Simulation summary

Crystal  Space group  Functional  Mean electron mass [m_e]
trigonal MgCaLi2P2O8  No. 147  GGA-PBE  0.50